crystal & space group & functional & volume-specific absorption cross-section σ$_{abs}$/V of a small sphere in H₂O (400–700 nm) [μm²/μm³] & volume-specific absorption cross-section σ$_{abs}$/V of a small sphere in H₂O (700–1350 nm) [μm²/μm³] \\
\hline
BaSrGa$_{3}$ & Cmcm & r2SCAN & 19 & 5.4 \\
Sr$_{2}$Pd$_{4}$BiAs$_{3}$ & P-4m2 & r2SCAN & 30 & 6.0 \\
HfSn$_{2}$ & Cmcm & r2SCAN & 10 & 4.1 \\
Ti$_{4}$AuSnC$_{2}$ & P-6m2 & r2SCAN & 14 & 5.4 \\
YMg$_{4}$Pt$_{5}$ & P4/mmm & r2SCAN & 24 & 3.7 \\
TaVFe$_{2}$ & P4/mmm & r2SCAN & 12 & 4.7 \\
Ti$_{3}$TcRh$_{2}$ & P4/mmm & r2SCAN & 8.7 & 4.2 \\
HfTa$_{14}$Nb & Cmmm & r2SCAN & 20 & 3.2 \\